| compound | case | theory | remark | free energy of the pre-reaction complex with respect to the isolated reactants at 25 °C [kJ/mol] | Gibbs energy change from the separated reactants to the first intermediate (adduct) at 25 °C [kJ/mol] | Gibbs energy of the Si–Ge cleavage transition state (TS2) at 25 °C measured from the reactants at infinite separation [kJ/mol] | ΔG of the second intermediate vs. separated reactants (bond broken, new group bound to the center, 25 °C) [kJ/mol] | Gibbs free energy change at 25 °C from the isolated reactants to the third transition state (transfer of hydrogen) [kJ/mol] | Gibbs free energy change from the separated reactants to the product complex at 25 °C [kJ/mol] |
|---|---|---|---|---|---|---|---|---|---|
| the aqueous cleavage of the Si-Ge bond of Si(GeH3)(OH)F-GeH3 (a cluster model of SiGe) by F⁻ | 3 further explicit waters, etchant at 1 mol/L, associative path | LC-ωPBE-D3(BJ)/SMD//B3LYP-D4 | this method missed its lab check | 21.0 | 9.9 | 54.3 | 37.8 | 36.3 | -79.8 |